Calculated properties

## gaseous [InCl2(OAc)]2
PBE0-D3(BJ) results
shortest In-Cl bond length (center to ligand): 2.302 Å
longest indium-chlorine distance from centre to ligand: 2.313 Å
shortest In-O bond length (center to ligand): 2.090 Å
longest indium-oxygen distance from centre to ligand: 2.309 Å
intrinsic atomic orbital charge on the central In: 1.13 e
q_Bader(In), central atom: 1.80 e